When Ca2Pd4SiGeAs2 in Amm2 is calculated with r2SCAN, the calculated VBM–CBM gap is 0.00 eV.